Simulation summary

lanthanum iridium copper phosphide La2Ir3CuP4 in P-4m2 by PBEsol -> unit-cell edge length a 4.201 angstrom, unit-cell parameter c 9.431 angstrom